Computed values

Q: What does r2SCAN on HSE06 geometries give for a C vacancy in diamond (carbon) (charge -1, spin 3/2, about Td symmetry, nucleus: C with 3 C at 1.50 Å, with the most spin, mean of 4 alike)?
A: The Voronoi atomic spin population ρ is 0.589 electrons.

Task: estimate the HSE06 ΔSCF on r2SCAN geometries result for a Ga atom (with a share of the trapped electrons; neighbours O at 1.88, 1.91 and 1.95 Å; nearest metal Ga at 2.56 Å; 1.7 Å from the defect) at an O vacancy (charge 0; the missing O was bonded to 1 In and 2 Ga; nearest metals Ga at 1.7 Å, Ga at 1.7 Å, In at 2.5 Å, In at 2.9 Å and Ga at 3.2 Å) in amorphous indium gallium oxide with an atomic In:Ga ratio of 1:1 (remark: not checked against measurements; a learned potential made the glass).
Answer: gallium 2p core-level binding energy minus its mean value in the film without defects -0.60 eV

Q: What does PBE0-D3(BJ)//ωB97X-D3(BJ) give for the gas-phase dissociative ionization e⁻ + MoF6 → MoF5 + F⁺ + 2 e⁻ (remark: not checked against measurements)?
A: The thermodynamic threshold (T = 0 K) is 21.03 eV.

Task: estimate the r2SCAN meta-GGA result for Si migration by the interstitial mechanism in Ta4N5 [I4/m].
Answer: q_Bader(Si) at the transition state 3.10 e, local magnetic moment on Si in the transition state 0.0 Bohr magnetons, saddle-point relaxation volume 11.2 Å^3 and closest Si-N contact in the saddle-point configuration 1.80 Å

Task: estimate the r2SCAN+rVV10 result for Se substituting for Te in free-standing monolayer 2H-MoTe2.
Answer: lowest-energy charge state for a mid-gap Fermi level 0.00 e

Task: estimate the RPBE result for silver at the Σ13 (320)[001] symmetric tilt boundary of face-centered cubic Cu (solute coverage of one atom per 0.69 nm²) (remark: only its sign in r2SCAN was checked against measurements).
Answer: ΔW_sep per solute atom (Rice-Wang), solute at the most stable site of either fracture surface, negative for embrittlement -0.19 eV

Q: What does transition-state theory with Eckart tunneling on PW6B95-D3(BJ)//ωB97X-D3(BJ) give for gas-phase SiH2Cl2 oxidative addition at (acac)Rh(COD) forming (acac)RhH(SiHCl2)(COD) (acac: acetylacetonate, cod: 1,5-cyclooctadiene) (remark: the same calculation in ωB97M-V missed its lab check on rates; may be far slower at low pressure)?
A: The log10 of the high-pressure-limit rate constant (cm³ molecule⁻¹ s⁻¹) at 100 °C is -16.7, the log10 of the high-pressure-limit rate constant (cm³ molecule⁻¹ s⁻¹) at 200 °C is -16.5, the log10 of the high-pressure-limit rate constant (cm³ molecule⁻¹ s⁻¹) at 300 °C is -16.4 and the log10 of the high-pressure-limit rate constant (cm³ molecule⁻¹ s⁻¹) at 400 °C is -16.3.

Q: What does rev-vdW-DF2 give for substitutional Ga at a lattice site 4.0 Å below the stepped Mo(321) surface?
A: The height of Ga relative to the top atomic plane of the clean surface is -4.03 Å, the Ga displacement from the ideal lattice site is 0.03 Å, the nearest-neighbor Ga–Mo distance is 2.74 Å, the Bader charge on Ga is -0.16 e and the maximum relaxation distance of any host atom is 0.06 Å.